monoclinic SrPtIn₄ in P2₁/m, monoclinic, neutral Inᵢ center, supercell size: 24 atoms, reference: pure elements | PBEsol (remark: doubtful) | formation energy 1.62 eV